Computed values

Calculations on the isolated neutral B–Mn diatomic system (lowest electronic state found, spin-unrestricted) with scalar-relativistic r²SCAN (remark: spin-contaminated, so the true ground state's may differ) yield a difference between the numbers of majority- and minority-spin electrons at 0.9 Å of 2, a difference between the numbers of majority- and minority-spin electrons at 1.3 Å of 2, a difference between the numbers of majority- and minority-spin electrons at 1.4 Å of 2, a difference between the numbers of majority- and minority-spin electrons at 1.5 Å of 4 and a difference between the numbers of majority- and minority-spin electrons at 1.6 Å of 4. With ωB97M-V//ωB97X-D3(BJ), we obtain for gaseous Ta(NtBu)(NH2)3 (name: triamido(tert-butylimido)tantalum) a weight of N-centered 2p orbitals in the vertical-ionization hole orbital of 65 %, a weight of Ta-centered 5d orbitals in the vertical-ionization hole orbital of 18 %, a weight of C-centered 2p orbitals in the vertical-ionization hole orbital of 10 % and a root-mean-square radius of the orbital emptied on vertical ionisation of 1.7 Å. With HISS, we obtain for Hf-site Cu in monoclinic HfO2 [P2_1/c] (net spin 1 μB at charge 0 and 2 μB at charge -1, in a metastable form at charge 0) (remark: the same atoms are lower as another defect; may be a broken-symmetry spin state; the spin is unsure; such values missed their lab check) a Franck–Condon shift d_FC in charge state 0, from the geometry of charge state -1 of 1.23 eV, a dimensionless Huang–Rhys coupling constant S for the defect relaxing in charge state 0 from its charge -1 geometry of 37, an effective mode energy in charge state 0, one-dimensional 0/-1 configuration coordinate of 28 meV, a Franck–Condon shift d_FC in charge state -1, from the geometry of charge state 0 of 1.34 eV, a dimensionless Huang–Rhys coupling constant S for the defect relaxing in charge state -1 from its charge 0 geometry of 38 and an effective mode energy in charge state -1, one-dimensional 0/-1 configuration coordinate of 30 meV. With ωB97M-V//r²SCAN+rVV10, we obtain for the reaction O-H* + BCl3 → O-BCl2* + HCl (first ligand exchange) on hydroxylated α-Al2O3(0001), with 15.3 bridging OH per nm² (1.37 nm² cell) (remark: r2SCAN+rVV10 missed its lab check on barriers; other bonds change too) an energy barrier of the reverse surface reaction, from adsorbed products of 0.22 eV and a maximum uphill energy along the full pathway through desorption, from any state to any later one of 0.75 eV. Calculations on a Ga atom (bonded to 4 O; 3.81 Å from the defect) at interstitial H (charge +1; as a hydroxyl; nearest metals Ga at 2.4 Å, In at 2.7 Å, In at 2.7 Å, Ga at 3.0 Å and Zn at 3.3 Å) in amorphous In-Ga-Zn oxide (In:Ga:Zn = 1:3:2) with LAK on r²SCAN geometries (remark: such values missed their lab check; a learned potential made the glass) yield a ⁷¹Ga C_Q of 11.6 MHz. Calculations on the reaction La* + 3 F* + 2 CO(g) → La vacancy + LaF3(CO)2(g) at a top La atom (originally bonded to 9 F) on LaF3(0001) (1.33 nm² cell) with rev-vdW-DF2//r²SCAN+rVV10 (remark: not checked against measurements) yield an energy change of the overall reaction per etched atom of 4.72 eV. Calculations on aniline adsorbed on GaN(0001) with 0.75 ML OH + 0.25 ML H2O on the surface Ga atoms (1.05 nm² cell) with transition-state theory on r²SCAN+rVV10 (remark: not checked against measurements; the polar slab has an unscreened field; the slab has a lower form) yield an E_a(molecular desorption, 250 °C) in the Arrhenius rate law of 0.64 eV, a log10(A_des / s⁻¹) for molecular desorption at 250 °C of 17.5, a log10 of the rate constant for non-dissociative desorption in s⁻¹ at 150 °C of 9.8, a log10 of the rate constant for non-dissociative desorption in s⁻¹ at 250 °C of 11.3, a log10 of the rate constant for non-dissociative desorption in s⁻¹ at 350 °C of 12.3 and a log10 of the rate constant for non-dissociative desorption in s⁻¹ at 450 °C of 13.0. Calculations on the Langmuir–Hinshelwood step cyclo[CCHCHCH(O)CHCH](a) + O(a) → cyclo[CCCHCH(O)CHCH](a) + OH(a) over Ru(10-15) with harmonic transition-state theory on rev-vdW-DF2 (remark: this method missed its lab check on barriers) yield a log10 of the forward rate constant in s⁻¹ at 200 °C, per site at unit coverages of -1.9, a log10 of the forward rate constant in s⁻¹ at 300 °C, per site at unit coverages of 0.8, a log10 of the forward rate constant in s⁻¹ at 400 °C, per site at unit coverages of 2.7 and a log10 of the reverse rate constant in s⁻¹ at 300 °C, per site at unit coverages of 2.8. Calculations on P substituting for Al at the Σ3 (111)[1-10] symmetric tilt grain boundary in CsCl-type NiAl (7.04 solute atoms per nm²) with LAK + Landauer transport (remark: the same calculation in r2SCAN missed its lab check on pure metals' clean boundaries; may not be converged) yield an additional specific resistance due to the solute of 0.799 fΩ m², a specific resistance of 1.52 fΩ m², a mean electron reflection probability of 62.1 % and a Landauer conductance divided by cross-sectional area of 0.4092 ×10¹⁵ S/m². Calculations on gaseous GeH(SiH3) (name: hydrido(silyl)germanium) with ωB97M-V//ωB97X-D3(BJ) yield a ΔE_relax (cation, neutral geometry → rearranged cation geometry) of -0.89 eV and an E(anion, optimized) − E(anion, neutral geometry) of -0.11 eV. With B2GP-PLYP-D3(BJ)//ωB97X-D3(BJ), we obtain for the gas-phase dissociative ionization e⁻ + WCl → W⁺ + Cl + 2 e⁻ (remark: not checked against measurements; includes a large, rough spin-orbit shift) a thermochemical onset at 0 K of 11.85 eV. With GGA-PBEsol, we obtain for the band of the wag of SiH2 bonded to C and Si (mixed with the rock of CH3 bonded to Si; Si-C stretch of CH3 bonded to Si; one mode per cell) at the reacting site after the step SiH3CH3(g) → SiH2CH3* + H* (at an adatom and the nearest rest atom (bare Si and bare Si)) on clean Si(111)-2×2 with adatoms (1.5 nm² cell) (remark: not checked against measurements; the product may have lower forms) an IR intensity per cell with the field normal to the surface of 7.0 km/mol. With LC-ωPBE-D3(BJ)/SMD//B3LYP-D4, we obtain for HF-mediated Si–N bond cleavage in the Si(OH)3-NHSiH3 cluster model of SiN_x in water (3 further explicit waters, etchant at 1 mol/L, associative path) (remark: this method missed its lab check; the change with temperature is unreliable; ωB97M-V's Si-N barriers are far below those from measured etch rates) a base-10 logarithm of the per-bond Eyring rate in s⁻¹ at 80 °C and an etchant concentration of 1 mol L⁻¹ of 4.0. With HSE, we obtain for a threefold-coordinated Si with two C and one N neighbours and an unpaired dangling bond, near the nitrided SiO2/4H-SiC(11-20) interface (0.6 Å into the 4H-SiC from interface 1, total charge 0, reaction: Si• + H2O → Si-OH + H) (remark: one path at one site in one model; an end point may not be fully relaxed; more than one step, with one saddle converged; not checked against measurements) an activation energy of the forward reaction of 0.94 eV and an energy of the transition state relative to the final state of 0.88 eV. Calculations on surface-bound SiCl2SiCl3 on silicon-terminated tetragonal WSi2(112) with rev-vdW-DF2 (remark: this method missed its lab check; some starts fell apart, so it may be short-lived) yield an energy of formation from HCl(g), SiH4(g) and H2(g) of -5.38 eV. Calculations on the gas-phase electron-impact dissociative ionization e + TaOI → TaI⁺ + O + 2e with CCSD(T)//ωB97X-D3(BJ) (remark: not checked against measurements; a ground state's spin is unsure) yield a thermochemical onset at 0 K of 15.28 eV. Calculations on the reaction triazole → C2H2N3* + H* (by C-H scission; triazole = 1,2,4-triazole) on bare Mo(110) (1.12 nm² cell) with r²SCAN+rVV10 (remark: this method missed its lab check on barriers) yield an energy barrier with respect to the adsorbed state of 0.91 eV and a transition-state energy relative to the separated reactants of -1.48 eV. With transition-state theory on ωB97M-V//r²SCAN+rVV10, we obtain for the reaction N-H* + Ru(tmm)(CO)3 → N-Ru(CO)3(tmm·H)* (Ru(tmm)(CO)3 = tricarbonyl(trimethylenemethane)ruthenium) at a full inhibitor layer of acetylacetone (enol) (bound by Hacac + NH2* → C5H7O2* + NH3; 3.4 per nm²), less one molecule per cell, on NH2/NH-terminated amorphous Si3N4 (4.3 NH2/nm², 4.3 NH/nm²) (1.16 nm² cell, gas at 10 Pa) (remark: not checked against measurements; its edge-sharing tetrahedra may be unusually reactive; one patch of a glass that a learned potential made; the slab has a lower form; with estimated vibrations) a common logarithm of the forward reaction rate coefficient (per second, from the adsorbed state) at 250 °C of -15.7. With r²SCAN, we obtain for defect complex of an oxygen vacancy and an added fluorine atom near the a-HfO2/a-In3GaZn2O8 heterointerface (1.2 Å into the amorphous In3GaZn2O8 from interface 1) (remark: one site in one model; the defect moves or rebonds away from this site; a lower structure may be missing; not checked against measurements) a reaction energy of passivation with F2 as the atomic reservoir, E_F at midgap of amorphous In3GaZn2O8 (negative if exothermic) of -3.37 eV and an E_reaction (passivation by HF, −1/2 H2) at E_F = E_midgap of a-In3GaZn2O8, negative for exothermic of -0.55 eV. Calculations on the gas-phase ion-pair formation e⁻ + Ti(NH2) → Ti⁺ + NH2⁻ + e⁻ with B2GP-PLYP-D3(BJ)//ωB97X-D3(BJ) (remark: not checked against measurements) yield a thermochemical onset at 0 K of 9.40 eV. With transition-state theory with Eckart tunneling on PBE0-D3(BJ)//ωB97X-D3(BJ), we obtain for the gas-phase ligand exchange Nb((CH3)3CN)(N(CH3)2)3 + SiH2Cl2 → Nb((CH3)3CN)(N(CH3)2)2Cl + SiH2ClN(CH3)2 (remark: not checked against measurements; overstated, as the saddle lies below the reactants) a common logarithm of the high-pressure limiting rate coefficient in cm³ molecule⁻¹ s⁻¹ at 100 °C of -16.7, a common logarithm of the high-pressure limiting rate coefficient in cm³ molecule⁻¹ s⁻¹ at 200 °C of -16.6, a common logarithm of the high-pressure limiting rate coefficient in cm³ molecule⁻¹ s⁻¹ at 300 °C of -16.5 and a common logarithm of the high-pressure limiting rate coefficient in cm³ molecule⁻¹ s⁻¹ at 400 °C of -16.4. With PBEsol on r²SCAN+rVV10 geometries, we obtain for an unsupported (100) slab of rutile TiO2 (space group P42/mnm) containing 5 cation layers (bare) (remark: not checked against measurements; these methods wrongly put other TiO2 phases below rutile) an energy with the rutile-structured bulk (P42/mnm) taken as zero of 286.0 meV per cation. Calculations on gaseous ZrCpMe3 (name: (cyclopentadienyl)trimethylzirconium) with ωB97X-D3(BJ) yield a minimum center–ligand bond length r(Zr–C) of 2.230 Å, a longest center-to-ligand Zr–C distance of 2.509 Å, a smallest C–Zr–C valence angle of 106 °, a maximum C-Zr-C angle of 107 °, a θ_min(C–Zr–Cp) of 112 ° and a largest C–Zr–Cg angle (Cg = Cp ring centroid) of 113 °. Calculations on a B atom (bonded to 3 Br, and to O of the surface) of intact adsorbed BBr3 on hydroxylated α-cristobalite SiO2(101) (single silanols, 4.9 OH/nm²) (coverage 0.61 per nm²) with PBEsol ΔSCF on r²SCAN+rVV10 geometries (remark: not checked against measurements) yield a B 1s BE shift from B with 3 bonded Br neighbors in BBr3 vapor of -0.83 eV. With PBE0-D3(BJ)//ωB97X-D3(BJ), we obtain for dissociative electron attachment to gas-phase SiH yielding H⁻ and Si (remark: not checked against measurements) a thermochemical onset at 0 K of 2.39 eV. Calculations on a Zn atom (neighbours O at 1.91, 1.98, 2.17 and 2.20 Å; nearest metal In at 2.79 Å; 2.19 Å from the defect) at an O vacancy (charge +1; the missing O was bonded to 1 In and 2 Zn; nearest metals Zn at 1.7 Å, Zn at 2.2 Å, In at 2.2 Å, Zn at 2.8 Å and In at 3.2 Å) in amorphous In-Ga-Zn-O (In:Ga:Zn = 1:1:2) with HSE06 on r²SCAN geometries (remark: a learned potential made the glass; it may ionize in a larger cell; this form is never the stable one in HSE06) yield a s-projected atomic spin population (PAW sphere) of 0.008 electrons, a p-orbital spin population in the atom's PAW sphere of 0.011 electrons and a net spin of d character in the atom's projector augmented-wave sphere of 0.012 electrons. With r²SCAN+rVV10 on rescaled r²SCAN geometries, we obtain for the V_Al–F complex in Al3Sc [Pm-3m] (F next to 1 Al and 2 Sc, including the vacancy's formation, F taken from F2 gas, removed Al referred to the pure element) (remark: not checked against measurements) a solution energy without ZPE correction of -1.79 eV and a ZPE-corrected solution energy (ZPE from r2SCAN) of -1.78 eV. With HSE06 on r²SCAN+rVV10 geometries, we obtain for polar orthorhombic (space group No. 29) ZrO2 with Ca on 3.12% of cation sites, compensating V_O on 1.56% and uncompensated V_O on 1.56% of O sites (stress-free, one quasi-random Zr31CaO62 cell, uniform polarization reversal with the polar and spacer layers swapping roles) (remark: not checked against measurements) an energy barrier to polarisation reversal, ΔE_b of 37.2 meV per formula unit. Calculations on cobalt replacing zinc at the prismatic stacking fault on the (11-20) plane in ZnO [P6_3mc] (with a shift of 1/2[1-101], charge 0) with r²SCAN (remark: not checked against measurements) yield an E_seg at the site nearest the fault plane, negative for binding of -0.033 eV. With harmonic transition-state theory on optB88-vdW//rev-vdW-DF2, we obtain for AlH(CH3)2 dissociation into AlH(CH3) and CH3 on the Al-terminated (110) surface of γ-TiAl (remark: the same calculation in rev-vdW-DF2 missed its lab check on barriers; only an estimate, as no saddle converged) a log10(k_f/s⁻¹) at 200 °C of 9.6, a log10(k_f/s⁻¹) at 300 °C of 10.2, a log10(k_f/s⁻¹) at 400 °C of 10.6, a log10 of the reverse rate constant in s⁻¹ at 300 °C, per site at unit coverages of 9.4 and a log10 of the reaction probability per incident gas molecule at 300 °C of 0.0. Calculations on the gas-phase ion-pair formation e⁻ + SiF4(py) → SiF4⁻ + pyridine⁺ + e⁻ (py: pyridine) with r²SCAN-D4//ωB97X-D3(BJ) (remark: not checked against measurements) yield a thermochemical onset at 0 K of 9.46 eV. With PBE0-D3(BJ), we obtain for the gas-phase reaction MgCp2(OH2) → MgCp2 + H2O (remark: not checked against measurements) a bond dissociation enthalpy, ΔH_298 of 21.5 kJ mol⁻¹ and a ΔS_rxn at 298 K and 1 bar of 107 J/(mol K).